According to GGA-PBEsol, BaTa$_{2}$P$_{2}$ in I4/mmm, tetragonal has an average volume per atom of 21.3 A^3/atom. According to r2SCAN+rVV10, Fe$_{2}$CoPtNi$_{2}$ in P4mm, tetragonal (-1.6% biaxial strain parallel to (110)) has an average volume per atom of 11.8 A^3/atom. At the GGA-PBEsol level, TiCu3Ga4 in P4/mmm shows a lowest ω$_{opt}$(Γ) (< 0 if imaginary) of 65.89 1/cm. According to r²SCAN, HfScAu$_{8}$Zn$_{2}$ in P-1, triclinic (at a pressure of 4.5 GPa) has a N(E) within ~0.4 eV of E$_{F}$ of 0.318 states/eV per atom. At the HSE03 level, Sn$_{5}$Ge$_{4}$Si in I-4, tetragonal shows a computed energy band gap of 0.00 eV. At the PET-OMAD-S (machine-learned potential) level, Cd$_{2}$Al in Cmmm, orthorhombic shows an average volume per atom of 19.8 A^3/atom. According to HSE12s+SOC, Ir$_{2}$In$_{2}$B in C2/m, monoclinic has an average volume per atom of 15.7 A^3/atom. At the r²SCAN level, Zn$_{2}$STe in R3m, rhombohedral shows a lattice parameter along the a axis of 4.073 Å, a unit-cell parameter c of 39.97 Å, a crystallographic density D$_{x}$ of 5.038 g/cm^3 and a mean nearest-neighbour distance of 2.436 Å.